Simulation summary

According to vdW-DF-cx, CsCdSb [P4/nmm] has a volume of 35.8 Å³/atom. At the DFT (PBEsol) level, antiperovskite Fe$_{3}$ZnC shows a volume of 10.4 Å³/atom. At the rev-vdW-DF2 level, ReSSe [P63mc] (at 2 GPa) shows a volume of 17.8 Å³/atom. According to MACE-MPA-0 (machine-learned potential), PbSn$_{4}$S$_{5}$ (lead tin sulfide) [I4/mmm, No. 139] (under uniaxial strain of +1% in the [001] direction) has a volume of 25.7 Å³/atom. According to DFT (PBE), BaSrHf2S6 [No. 187] has a volume of 25.1 Å³/atom. According to BLYP, Ni2Ge [P63/mmc] (-2% biaxial strain in the (0001) plane) has a volume of 12.5 Å³/atom. According to DFT (PBEsol), the Co-Ni-Al compound CoNi$_{4}$Al$_{5}$ [P4/mmm, No. 123] has a volume of 11.6 Å³/atom. According to PBEsol+D3(BJ), In$_{6}$AsSb$_{5}$ [P3m1, No. 156] (+3% isotropic strain within the (0001) plane) has a volume of 34.3 Å³/atom.